{"formula": "CoSbS", "sg": "P213, No. 198", "case": "spin polarization neglected", "xc": "DFT-PBE", "formation energy from the elements [eV per atom]": -0.35}
{"formula": "Y6PoO12", "sg": "R-3, No. 148", "xc": "DFT-r2SCAN", "formation energy from the elements [eV per atom]": -3.29}
{"formula": "Co3ZnH", "sg": "Pm-3m, No. 221", "xc": "DFT-PBEsol", "formation energy from the elements [eV per atom]": -0.01}
{"formula": "TaSe2", "sg": "P63/mmc, No. 194", "xc": "DFT-PBE", "formation energy from the elements [eV per atom]": -0.82}
{"formula": "Cu2Mn2GeTe4", "sg": "Fmm2, No. 42", "xc": "DFT-r2SCAN", "formation energy from the elements [eV per atom]": -0.19}
{"formula": "cubic SrTiO3", "measured": "formation enthalpy -1670.7 kJ/mol (cubic, 298 K)", "xc": "DFT-r2SCAN", "formation energy from the elements [eV per atom]": -3.45}
{"formula": "Cu2NiSnS4", "sg": "I-4, No. 82", "xc": "DFT-r2SCAN", "formation energy from the elements [eV per atom]": -0.42}
{"formula": "MnPtO3", "sg": "R-3, No. 148", "xc": "DFT-r2SCAN", "formation energy from the elements [eV per atom]": -1.17}
{"formula": "CsCr2F11", "sg": "I222, No. 23", "xc": "r2SCAN+U", "formation energy from the elements [eV per atom]": -2.47}
{"formula": "CuMn2F6", "sg": "P2, No. 3", "xc": "r2SCAN+U", "formation energy from the elements [eV per atom]": -2.56}
{"formula": "SrHg3F8", "sg": "Pm-3m, No. 221", "xc": "PBE0", "formation energy from the elements [eV per atom]": -2.15}
{"formula": "Li7Ag5Se6", "sg": "P1, No. 1", "xc": "DFT-r2SCAN", "formation energy from the elements [eV per atom]": -0.88}
{"formula": "AlCl2F", "sg": "C2/m, No. 12", "xc": "optB86b-vdW", "formation energy from the elements [eV per atom]": -2.33}
{"formula": "La3YN4", "sg": "R-3m, No. 166", "xc": "DFT-r2SCAN", "formation energy from the elements [eV per atom]": -1.59}
{"formula": "RePN3", "sg": "C2/c, No. 15", "xc": "DFT-r2SCAN", "formation energy from the elements [eV per atom]": -0.32}
{"formula": "Fe2P2O7", "sg": "Pmn21, No. 31", "xc": "r2SCAN+U", "formation energy from the elements [eV per atom]": -2.15}